DFT results

At the rev-vdW-DF2//r2SCAN+rVV10 level, the etch step (*O)SiF3 + HF(g) → *OH + SiF4(g) (HF breaking the last Si-O back bond, with a neighbouring group of the surface as the proton's relay; once the site has reacted with 2 HF) on SiO<sub>2</sub> (amorphous, free surface OH: 1.4 nm⁻²) (Si center with bond distances of 1.56, 1.57 and 1.58 Å to F and 1.59 Å to O before reaction, 1.59 Å bond cleaved, 1.45 nm² simulation cell) (remark: not checked against measurements; one patch of a glass that a learned potential made; one site of one small amorphous model; the surface is metastable, as it has a lower form) shows an adsorption energy before reaction (negative if bound) of -0.42 eV, a reaction energy (from the separated reactants to the separated products) of 0.04 eV, a reaction energy (from the separated reactants to the adsorbed products, before desorption) of -0.41 eV and a desorption energy of the gaseous product of 0.44 eV.